the rubidium hexafluorobromate (11-20) surface (space group R-3m, rhombohedral) (7.8 Å film) was studied in SevenNet-l3i5 (machine-learned potential), where its surface formation energy equals 0.04 J/m^2.